Computed values

| crystal | system | theory | remark | result |
|---|---|---|---|---|
| Si2H6* → 2 SiH3* on Si-terminated CoSi2(111) | - | RPBE//rev-vdW-DF2 | not checked against measurements; an adsorbed state has a lower form, perhaps behind a barrier | reaction energy (each species adsorbed separately) -1.23 eV |
| the reaction Ir(PF3)* → Ir* + PF3* on Ir(111) | - | r2SCAN+rVV10//rev-vdW-DF2 | this method puts whole depositions too far uphill | reaction energy (each species adsorbed separately) -0.12 eV |
| the reaction Ru(chd)(CO)3* → Ru(chd)(CO)2* + CO* on Ru(10-15) | chd: 1,3-cyclohexadiene | r2SCAN+rVV10//rev-vdW-DF2 | this method puts whole depositions too far uphill | reaction energy (each species adsorbed separately) -1.83 eV |
| bare Mo(110) | reaction HfCl4 → HfCl3* + Cl* at a full inhibitor layer of bis(dimethylamino)dimethylsilane (bound by SiMe2(NMe2)2 → SiC6H17N2* + ½ H2; 2.0 per nm²), 1.54 nm² cell | rev-vdW-DF2//r2SCAN+rVV10 | not checked against measurements; the inhibitors move aside, over an unknown barrier | reaction energy (from the separated reactants to the adsorbed products) -1.73 eV |